First-principles data

Within r2SCAN on HSE06 geometries, substitutional Y on the Hf site adjacent to substitutional Zr on the Hf site (Y_Hf–Zr_Hf) in monoclinic HfO₂ (charge +1, spin 1, about C1 symmetry, nucleus: O with 2 Hf at 2.15 to 2.17 Å and 1 Y at 2.37 Å, with the most spin) is found to have a C_Q(¹⁷O) of -12.0 MHz and a ∫(ρ↑ − ρ↓) dV over the atom's Voronoi cell of 0.684 electrons.